{"compound": "Hf31RuO64", "space_group": "P-42m", "system": "start: r²SCAN", "method": "GW (G0W0@r²SCAN)", "calculated E_gap [eV]": 3.47}
{"compound": "Cd4In2Te7", "space_group": "C2", "method": "HSEsol", "calculated E_gap [eV]": 1.10}
{"compound": "Pd36B7", "space_group": "C2", "method": "r2SCAN meta-GGA", "calculated E_gap [eV]": 0.00}
{"compound": "K2TiGeO5", "space_group": "P4/nmm", "method": "HSE06 hybrid DFT", "calculated E_gap [eV]": 4.99}